Crystal & Space group & System & Functional & Remark & Result \\
\hline
AlB2-type ytterbium diboride & - & $\mathrm{V_{Yb}}^{0}$, 54-atom cell & r2SCAN & - & average outward breathing displacement of the defect's nearest neighbours 0.033 Å; maximum host-atom displacement 0.106 Å \\
MoCr$_{4}$Ir & F$\bar{4}$3m, cubic & $\mathrm{Ir_{Cr}}^{0}$, 24-atom cell & r2SCAN & - & average outward breathing displacement of the defect's nearest neighbours 0.081 Å; maximum host-atom displacement 0.091 Å \\
H4CoO2Br2 & C2/m & neutral H vacancy, 27-atom cell & PBEsol & - & average outward breathing displacement of the defect's nearest neighbours 0.036 Å; maximum host-atom displacement 0.124 Å \\
α-Y$_{2}$NCl$_{3}$ & - & $\mathrm{V_{Cl}}^{0}$ (8-fold site), 24-atom cell & r2SCAN & - & average outward breathing displacement of the defect's nearest neighbours 0.009 Å; maximum host-atom displacement 0.027 Å \\
MnNiCu$_{2}$ & I$\bar{4}$m2, tetragonal & $\mathrm{Cu_{Ni}}^{0}$, 32-atom cell & PBEsol & - & average outward breathing displacement of the defect's nearest neighbours 0.012 Å; maximum host-atom displacement 0.031 Å \\
Ge2HfTiO6 & R3m & neutral Ge vacancy (site 2 of 2), 40-atom cell & r2SCAN & - & average outward breathing displacement of the defect's nearest neighbours 0.292 Å; maximum host-atom displacement 0.818 Å \\
Ta$_{6}$Ru$_{7}$ & R$\bar{3}$m, rhombohedral & $\mathrm{V_{Ru}}^{0}$ (6-fold site), 52-atom cell & r2SCAN & - & average outward breathing displacement of the defect's nearest neighbours -0.223 Å; maximum host-atom displacement 0.240 Å \\
TeAsI & P2$_{1}$/m, monoclinic & $\mathrm{V_{As}}^{0}$, 24-atom cell & r2SCAN+D3(BJ) & - & average outward breathing displacement of the defect's nearest neighbours -0.135 Å; maximum host-atom displacement 0.769 Å \\
Zr$_{3}$Ta$_{2}$Ti$_{3}$Si$_{8}$ & Pm, monoclinic & $\mathrm{V_{Zr}}^{0}$ (site 2 of 3), 32-atom cell & r2SCAN & - & average outward breathing displacement of the defect's nearest neighbours -0.066 Å; maximum host-atom displacement 0.115 Å \\
Rh14CuAl & P4/mmm & neutral Al-on-Rh antisite (site 3 of 5), 32-atom cell & r2SCAN & - & average outward breathing displacement of the defect's nearest neighbours -0.003 Å; maximum host-atom displacement 0.085 Å \\
Sr$_{3}$Ca$_{5}$ & R$\bar{3}$m, rhombohedral & $\mathrm{V_{Sr}}^{0}$ (next to 3 Ca and 9 Sr), 32-atom cell & r2SCAN & - & average outward breathing displacement of the defect's nearest neighbours -0.006 Å; maximum host-atom displacement 0.070 Å \\
Li$_{3}$SrNb$_{4}$O$_{12}$ & Im$\bar{3}$, cubic & $\mathrm{V_{O}}^{0}$, 40-atom cell & r2SCAN & - & average outward breathing displacement of the defect's nearest neighbours 0.096 Å; maximum host-atom displacement 0.197 Å \\
GaBNP & Pmc2$_{1}$, orthorhombic & $\mathrm{V_{P}}^{0}$, 32-atom cell & r2SCAN & doubtful: the result may have an error that comes from the set-up or the analysis & average outward breathing displacement of the defect's nearest neighbours 0.319 Å \\
ZrIr$_{2}$Pt & P4/mmm, tetragonal & $\mathrm{Pt_{Ir}}^{0}$, 32-atom cell & r2SCAN & - & average outward breathing displacement of the defect's nearest neighbours 0.013 Å; maximum host-atom displacement 0.021 Å \\
In6GaSb7 & P1 & neutral In vacancy (site 4 of 6), 28-atom cell & r2SCAN & - & average outward breathing displacement of the defect's nearest neighbours -0.350 Å; maximum host-atom displacement 0.384 Å \\
Mg$_{2}$Ir$_{5}$CoB$_{2}$ & P4/mbm, tetragonal & $\mathrm{V_{Co}}^{0}$, 40-atom cell & r2SCAN & - & average outward breathing displacement of the defect's nearest neighbours -0.052 Å; maximum host-atom displacement 0.116 Å \\
Ti2W4CN5 & P3m1 & neutral W vacancy (site 3 of 4), 48-atom cell & r2SCAN & - & average outward breathing displacement of the defect's nearest neighbours 0.059 Å; maximum host-atom displacement 0.193 Å \\
NiAuIn$_{4}$ & P4/mmm, tetragonal & $\mathrm{V_{Au}}^{0}$, 24-atom cell & r2SCAN & - & average outward breathing displacement of the defect's nearest neighbours -0.103 Å; maximum host-atom displacement 0.103 Å \\
YPdSn & P31m, trigonal & $\mathrm{V_{Sn}}^{0}$, 27-atom cell & r2SCAN & - & average outward breathing displacement of the defect's nearest neighbours 0.096 Å; maximum host-atom displacement 0.132 Å \\
Mn$_{6}$FeGaN$_{2}$ & Fm$\bar{3}$m, cubic & $\mathrm{Ga_{Fe}}^{0}$, 40-atom cell & r2SCAN & - & average outward breathing displacement of the defect's nearest neighbours 0.040 Å; maximum host-atom displacement 0.040 Å \\
HfNi$_{6}$Si$_{4}$ & P$\bar{6}$m2, hexagonal & $\mathrm{V_{Ni}}^{0}$ (11-fold site), 33-atom cell & r2SCAN & - & average outward breathing displacement of the defect's nearest neighbours -0.024 Å; maximum host-atom displacement 0.189 Å \\
Mg2Rh5CoB2 & P4/mbm & neutral Mg vacancy, 40-atom cell & r2SCAN & - & average outward breathing displacement of the defect's nearest neighbours -0.011 Å; maximum host-atom displacement 0.064 Å \\
Sr$_{2}$Mg$_{6}$Zn$_{3}$ & P31m, trigonal & $\mathrm{V_{Mg}}^{0}$ (8-fold site), 33-atom cell & r2SCAN & - & average outward breathing displacement of the defect's nearest neighbours -0.013 Å; maximum host-atom displacement 0.150 Å \\
V$_{3}$Cr$_{5}$ & P4/mmm, tetragonal & $\mathrm{Vac_{Cr}}^{0}$ (next to 8 V), 32-atom cell & r2SCAN & - & average outward breathing displacement of the defect's nearest neighbours -0.042 Å; maximum host-atom displacement 0.043 Å \\
In$_{2}$GaAl$_{3}$Sb$_{6}$ & P1, triclinic & $\mathrm{V_{Sb}}^{0}$ (site 1 of 3), 36-atom cell & r2SCAN & - & average outward breathing displacement of the defect's nearest neighbours -0.329 Å; maximum host-atom displacement 1.099 Å \\
Nb2WCrC2 & P4mm & neutral v_C (next to 1 Cr and 5 Nb), 24 atoms/cell & r2SCAN & - & average outward breathing displacement of the defect's nearest neighbours 0.040 Å; maximum host-atom displacement 0.145 Å \\
Ba$_{3}$Fe$_{2}$PbO$_{9}$ & P$\bar{3}$m1, trigonal & $\mathrm{Pb_{Fe}}^{0}$, 30-atom cell & r2SCAN & - & average outward breathing displacement of the defect's nearest neighbours 0.152 Å; maximum host-atom displacement 0.170 Å \\
BaAuAl$_{6}$ & P4/mmm, tetragonal & $\mathrm{V_{Al}}^{0}$ (5-fold site), 32-atom cell & r2SCAN & - & average outward breathing displacement of the defect's nearest neighbours -0.051 Å; maximum host-atom displacement 0.088 Å \\
Ca$_{2}$Pt$_{3}$PdAl$_{4}$ & P$\bar{4}$m2, tetragonal & $\mathrm{Ca_{Al}}^{0}$ (site 3 of 3), 30-atom cell & r2SCAN & - & average outward breathing displacement of the defect's nearest neighbours 0.189 Å; maximum host-atom displacement 0.479 Å \\
MgCrPd6 & P4/mmm & neutral Pd vacancy (next to 4 Cr and 8 Pd), 32-atom cell & r2SCAN & - & average outward breathing displacement of the defect's nearest neighbours -0.052 Å; maximum host-atom displacement 0.076 Å \\
In$_{2}$GaAl$_{5}$N$_{8}$ & Cm, monoclinic & $\mathrm{V_{N}}^{0}$ (site 6 of 8), 32-atom cell & r2SCAN & - & average outward breathing displacement of the defect's nearest neighbours 0.021 Å; maximum host-atom displacement 0.147 Å \\
NaBaIrH6 & F-43m & neutral Ba vacancy, 72-atom cell & r2SCAN & - & average outward breathing displacement of the defect's nearest neighbours -0.071 Å; maximum host-atom displacement 0.287 Å \\